DFT results

The (0001) facet of alpha-quartz GeO2 (7.6 Å thick film) was studied in DFT (r2SCAN), where its conduction band minimum below the vacuum level equals 5.29 eV.